At the r²SCAN level, a rhodium atom occupying a manganese lattice site (Rh_Mn) in CrB-type manganese monoboride (1 in 12) shows a lattice constant a of 3.006 Å, a lattice constant b of 7.683 Å, a lattice constant c of 2.958 Å, a mean distance from the doped site to its 7 nearest neighbours of 2.239 Å and a change in volume per atom of 2.367 %.

At the GGA-PBEsol level, Ru3Rh3Co intermetallic (No. 160) shows a lattice constant a of 2.652 Å and a lattice constant c of 45.15 Å.

At the GGA-PBEsol level, an iridium atom occupying a platinum lattice site (Ir_Pt) (11-fold site) in Pt2Si (diplatinum silicide) (No. 157) (1 in 18) shows a lattice constant a of 6.491 Å, a lattice constant c of 3.562 Å, a mean distance from the doped site to its 11 nearest neighbours of 2.702 Å and a change in volume per atom of 0.054 %.

According to GGA-PBEsol, Fe substituting for Pt (site 1 of 2) in CoPt3Ni4 (P4/mmm) (8.33% Fe) has a lattice constant a of 2.633 Å, a lattice constant c of 14.07 Å, a mean distance from the doped site to its 12 nearest neighbours of 2.579 Å and a change in volume per atom of -0.889 %.

According to r²SCAN, a zinc atom occupying a magnesium lattice site (Zn_Mg) (site 1 of 2) in ordered Mg0.5Hg0.5S (No. 1) (1 in 8) has a lattice constant a of 4.096 Å, a lattice constant b of 7.036 Å, a lattice constant c of 7.079 Å, a mean distance from the doped site to its 4 nearest neighbours of 2.352 Å and a change in volume per atom of -0.900 %.

At the r²SCAN level, an iron atom occupying a gallium lattice site (Fe_Ga) (site 5 of 5) in As5Ga5In2Sb2 (No. 8) (1 in 15) shows a lattice constant a of 7.245 Å, a lattice constant b of 4.175 Å, a lattice constant c of 24.19 Å, a mean distance from the doped site to its 4 nearest neighbours of 2.562 Å and a change in volume per atom of -0.497 %.

At the r²SCAN level, a silicon atom occupying a phosphorus lattice site (Si_P) in rubidium cadmium phosphide Rb4CdP2 (No. 166) (1 in 8) shows a lattice constant a of 5.984 Å, a lattice constant c of 27.99 Å, a mean distance from the doped site to its nearest neighbour of 2.481 Å and a change in volume per atom of 1.616 %.

According to r²SCAN, a copper atom occupying a palladium lattice site (Cu_Pd) (site 2 of 4) in PtPd9Au2 intermetallic (No. 123) (1 in 18) has a lattice constant a of 3.941 Å, a lattice constant c of 11.76 Å, a mean distance from the doped site to its 12 nearest neighbours of 2.768 Å and a change in volume per atom of -0.792 %.

According to GGA-PBEsol, the barium nickel tin oxide BaNi2Sn2O7 (No. 139) (remark: not the ground state) has a lattice constant a of 4.140 Å and a lattice constant c of 16.93 Å.

At the r²SCAN level, a tin atom occupying a zirconium lattice site (Sn_Zr) (site 4 of 4) in zirconium telluride Zr5Te6 (No. 164) (1 in 15) shows a lattice constant a of 11.89 Å, a lattice constant c of 7.156 Å, a mean distance from the doped site to its 11 nearest neighbours of 3.357 Å and a change in volume per atom of 1.366 %.

According to r²SCAN, Ta5Si3 (pentatantalum trisilicide) (No. 69) has a lattice constant a of 9.226 Å, a lattice constant b of 9.234 Å and a lattice constant c of 11.86 Å.

According to GGA-PBEsol, a (100) film of Ba3Al2GeSi (about 11 Å thick (on the ordered crystal's own axes)) has a lattice constant a of 5.016 Å, a lattice constant b of 19.87 Å, a mean distance to the nearest neighbour of 2.902 Å and a height between the outermost atoms of 9.233 Å.